Simulation summary

Al2ZrSc3 in P4/mmm, No. 123 by DFT (r2SCAN) => elastic tensor component C11 127 GPa, elastic tensor component C12 41.3 GPa, elastic tensor component C13 71.8 GPa, elastic tensor component C33 93.1 GPa, elastic tensor component C44 86.9 GPa, elastic tensor component C66 67.8 GPa
Sn2AgSr2 in C2/m, No. 12 by DFT (r2SCAN) => elastic tensor component C46 3.0 GPa
PtMg3Sc3Si2 in P-62m, No. 189 by DFT (r2SCAN) => elastic tensor component C11 155 GPa, elastic tensor component C12 46.2 GPa, elastic tensor component C13 65.0 GPa, elastic tensor component C33 141 GPa, elastic tensor component C44 78.9 GPa
Y2Ni3RhGa4 in P-4m2 by DFT (r2SCAN) => elastic tensor component C11 170 GPa, elastic tensor component C12 95.0 GPa, elastic tensor component C13 114 GPa, elastic tensor component C33 158 GPa, elastic tensor component C44 50.0 GPa, elastic tensor component C66 48.4 GPa
Ni4Al in I4/m by DFT (r2SCAN) => elastic tensor component C11 295 GPa, elastic tensor component C12 138 GPa, elastic tensor component C13 169 GPa, elastic tensor component C33 266 GPa, elastic tensor component C44 130 GPa, elastic tensor component C66 95.3 GPa
digallium trisulfide in I41md, No. 109 by r2SCAN+rVV10 => elastic tensor component C11 87.5 GPa, elastic tensor component C12 14.8 GPa, elastic tensor component C13 13.8 GPa, elastic tensor component C33 58.9 GPa, elastic tensor component C44 24.7 GPa, elastic tensor component C66 8.7 GPa
Zn4Pt2Y in P42/mnm, No. 136 by DFT (r2SCAN) => elastic tensor component C11 144 GPa, elastic tensor component C12 102 GPa, elastic tensor component C13 108 GPa, elastic tensor component C33 193 GPa, elastic tensor component C44 27.9 GPa, elastic tensor component C66 45.2 GPa
C16H16CdO10S in C2, No. 5 by r2SCAN+rVV10 => elastic tensor component C46 3.5 GPa